r²SCAN gives alpha-ScO(OH) a Fröhlich coupling constant for holes of 3.90, a binding energy of the large hole polaron of 348.2 meV, a hole large-polaron effective mass of 6.398 m₀, a high-frequency relative permittivity used in polaron modelling of 3.65, a zero-frequency permittivity ε(0) used in polaron modelling of 11.8 and an average LO phonon energy of 84 meV.